DFT results

According to r²SCAN+rVV10, In_2/ZnO(10-10) (wurtzite, bare surface) (lowest in energy among the flat-lying isomers) has a shortest In-In distance within the cluster of 2.92 Å, a shortest distance to a surface O atom of 2.28 Å, a net Bader charge on the cluster of 0.81 e, a net Hirshfeld spin moment on the cluster of 0.0 μB and an adhesion energy against the free cluster frozen in this shape (positive if bound) of 3.09 eV.